Calculations on the (110) surface of CrMnIrSi (F-43m) (6.2 Å film) with DFT (PBEsol) (remark: doubtful) yield a mean distance to the nearest neighbour of 2.474 Å, a distance between the film's outermost nuclei of 4.330 Å and a shortest distance between two atoms of 2.433 Å.

With r2SCAN meta-GGA, we obtain for Hg₅SeTe₄ (100) (I4̄) (5.1 Å film) a mean distance to the nearest neighbour of 2.597 Å, a distance between the film's outermost nuclei of 4.476 Å and a shortest distance between two atoms of 2.478 Å.

Calculations on AlGa₂B₂As₅ (010) (Cm) (3.7 Å film) with HSE06 hybrid DFT yield a mean distance to the nearest neighbour of 2.156 Å, a distance between the film's outermost nuclei of 3.070 Å and a shortest distance between two atoms of 1.980 Å.

Calculations on a 2D slab of TeSe₂ (C2) (5 layers) with HSE06+D3 yield a mean distance to the nearest neighbour of 2.434 Å, a height between the outermost atoms of 18.16 Å and a mean spacing of the layers of 4.100 Å.

Calculations on AuCsSe₃ (010) (C2/c) (13.1 Å film) with HSE06 hybrid DFT yield a mean distance to the nearest neighbour of 2.634 Å, a distance between the film's outermost nuclei of 11.68 Å and a shortest distance between two atoms of 2.360 Å.

With r2SCAN meta-GGA, we obtain for HfCuNS (112̄0) (R3̄m) (3.6 Å film) a mean distance to the nearest neighbour of 2.084 Å, a distance between the film's outermost nuclei of 2.401 Å and a shortest distance between two atoms of 2.001 Å.

Calculations on a thin (010)-oriented layer of Bi₇La₃ (about 13 Å thick, with As for the outermost Bi) with DFT (PBEsol) yield a mean distance to the nearest neighbour of 3.349 Å, a height between the outermost atoms of 9.917 Å and a distance from a replaced site to the nearest atom of the rest of the film of 3.420 Å.

Calculations on Mo₄Ta₅ (110) (I4/mmm) (6.8 Å film) with r2SCAN meta-GGA yield a mean distance to the nearest neighbour of 2.736 Å, a distance between the film's outermost nuclei of 4.436 Å and a shortest distance between two atoms of 2.733 Å.

With HSE06+D3, we obtain for a 2D slab of Si₂Te₂I (P1̄) (4 layers) a mean distance to the nearest neighbour of 2.433 Å, a height between the outermost atoms of 28.45 Å and a mean spacing of the layers of 7.718 Å.

Calculations on the (010) surface of CsPbAs (R3m) (19.6 Å film) with HSE06 hybrid DFT yield a mean distance to the nearest neighbour of 3.027 Å, a distance between the film's outermost nuclei of 18.96 Å and a shortest distance between two atoms of 2.614 Å.

With r2SCAN meta-GGA, we obtain for Ti₂CO (110) (I4₁/amd) (7.5 Å film) a mean distance to the nearest neighbour of 2.022 Å, a distance between the film's outermost nuclei of 6.076 Å and a shortest distance between two atoms of 1.973 Å.

Calculations on Y₆CSe₃S₂ (010) (C2/m) (11.6 Å film) with r2SCAN meta-GGA yield a mean distance to the nearest neighbour of 2.627 Å, a distance between the film's outermost nuclei of 10.09 Å and a shortest distance between two atoms of 2.388 Å.

With r2SCAN meta-GGA, we obtain for Ru₂Cr (100) (C2/m) (9.3 Å film) a mean distance to the nearest neighbour of 2.479 Å, a distance between the film's outermost nuclei of 7.752 Å and a shortest distance between two atoms of 2.418 Å.

With DFT (PBEsol), we obtain for a (010) film of VRh5 (about 11 Å thick, with Ru for the outermost Rh) a mean distance to the nearest neighbour of 2.573 Å, a height between the outermost atoms of 9.213 Å and a distance from a replaced site to the nearest atom of the rest of the film of 2.517 Å.

With r2SCAN meta-GGA, we obtain for hcp Ca (0001) (P6₃/mmc) (16.0 Å film) a mean distance to the nearest neighbour of 3.914 Å, a distance between the film's outermost nuclei of 12.89 Å and a shortest distance between two atoms of 3.909 Å.

With HSE06 hybrid DFT, we obtain for TeSO₄ (010) (Ima2) (12.3 Å film) a mean distance to the nearest neighbour of 1.626 Å, a distance between the film's outermost nuclei of 11.86 Å and a shortest distance between two atoms of 1.525 Å.